First-principles data

Compound, Space group, Case, experiment, Theory, Result
monoclinic Cu₂HfS₂Se, #12, -, -, TM, calculated E_g 0.86 eV
Fe₃Pt₂Pd, -, "thin (101)-oriented layer, about 10 Å thick ({301} on the underlying tetragonal axes)", -, DFT (PBEsol), WF 4.66 eV
orthorhombic Ru₃Co₂RhAl₆, #65, -, -, BLYP, V/N 13.6 Å^3/atom
tetragonal RhPd₄Zn₅, #123, "zinc-site cadmium (Cd(Zn)) (site 1 of 3), 1 in 20", -, r2SCAN+SOC, density of electronic states g(E) within roughly 0.4 eV on either side of the Fermi level 0.270 states/eV per atom
Cu2CdSiS4, Pmn21, "Se substituting for Cu, 1 in 8", -, SCAN+rVV10, M_tot per cell 1 Bohr magnetons; largest local magnetic moment (spin contribution) 0.262 Bohr magnetons
Al2O3, P63/mmc, -, "Al2O3 (phase not stated): formation enthalpy = -1676 kJ/mol, or -3.474 eV/atom (298.15 K)", r2SCAN+D3(BJ), enthalpy of formation -3.25 eV per atom
CdI2-type SiS₂, -, "isolated sheet, 1 layer", -, DFT (LDA), cleavage energy 0.15 J/m²
orthorhombic Fe₃Pd₅, #65, "neutral palladium monovacancy (V(Pd)) (site 1 of 3), 32-atom cell", -, DFT (r2SCAN), average outward displacement of the defect's nearest neighbors -0.042 Å; largest displacement of a host atom 0.056 Å
TaPtCuZn, F-43m, "Ni substituting for Pt, 1 in 8", -, r2SCAN+rVV10, ΔE_sub 0.96 eV
Ag3Cu2, P4mm, "Pt substituting for Cu (site 4 of 4), 1 in 16", -, r2SCAN+SOC, density of electronic states g(E) within roughly 0.4 eV on either side of the Fermi level 0.277 states/eV per atom
LaS2, Pnma, -, -, hybrid DFT (HSE06), calculated width of the largest electronic gap close to E_F 1.288 eV; calculated E_LUMO − E_HOMO 1.288 eV
rhombohedral FeCo₅Pd(112̄0) slab, #160, 6.3 Å film, -, DFT (PBEsol), WF 4.56 eV